{"formula": "chalcopyrite SnCdSb2(110) slab", "case": "4.6 Å film", "xc": "DFT-r2SCAN", "surface energy [J/m2]": 0.4}
{"formula": "CuHf2Ge2(010) slab", "sg": "C2/m", "case": "5.7 Å film", "xc": "DFT-HSE06", "remark": "doubtful: it includes the strain energy of another functional's geometry", "surface energy [J/m2]": 2.1}
{"formula": "Ti3Al", "sg": "P63/mmc", "case": "(10-11) surface, 16.8 Å film", "xc": "DFT-HSE06", "surface energy [J/m2]": 2.3}
{"formula": "AuYO2(11-20) slab", "sg": "R-3m", "case": "12.4 Å film", "xc": "DFT-HSE06", "remark": "doubtful: it includes the strain energy of another functional's geometry", "surface energy [J/m2]": 1.0}